DFT results

## Nb3W4Mo4 (C2/m, #12)
r²SCAN+D3(BJ) results
near-Fermi-level density of states (DOS, window half-width ≈ 0.4 eV): 0.456 states/eV per atom